Crystal & Symmetry & Case & Theory & Remark & Atomic spin population (Voronoi partitioning) [electrons] \\
\hline
diamond cubic Si & Fd-3m & Sn on Si's site next to interstitial Cu, charge 0, spin 1/2, about C2v symmetry, nucleus: Si with 4 Si at 2.36 Å, 4.71 Å from the atom with the most spin, mean of 2 alike & PBEsol on HSE06 geometries & probably depends on the cell's size & 0.005 \\
m-HfO2 & - & (W_Hf–Zr_Hf) defect complex, charge 0, spin 1, about C1 symmetry, nucleus: Hf with 7 O at 2.04 to 2.25 Å, 3.41 Å from the atom with the most spin & DD-PBE0 on HSE06 geometries & - & 0.005 \\
ordered Hf0.5Zr0.5O2 & Pc, No. 7 & (N_O–Y_Zr) defect complex, polar orthorhombic phase, Hf and Zr in alternate (001) planes, charge +3, spin 1/2, on the O site with 1 Hf and 2 Zr at a mean 2.11 Å, about C1 symmetry, nucleus: Hf with 6 O at 1.98 to 2.24 Å and 1 N at 2.25 Å, 2.25 Å from the atom with the most spin & PBEsol on HSE06 geometries & - & 0.021 \\
3C-SiC & F-43m, No. 216 & (P_Si–V_C) defect complex, 3C polytype, charge 0, spin 1/2, about Cs symmetry, nucleus: P with 3 C at 1.86 Å, part of the defect, 3.19 Å from the atom with the most spin & r²SCAN on HSE06 geometries & - & 0.013 \\